Simulation summary

evGW0 run on monoclinic lithium metaborate dihydrate (LiB(OH)4) (P21) finished: computed band gap = 9.84 eV